monolayer CuInP₂S₆ in the CuInP₂S₆-type structure (at +2% biaxial strain, in a form with the mobile ion in the middle plane, moved towards the phosphorus, on the polar form's lattice) was studied in r²SCAN+rVV10 (remark: not checked against measurements), where its energy relative to the polar form equals 290.24 meV per 10-atom cell.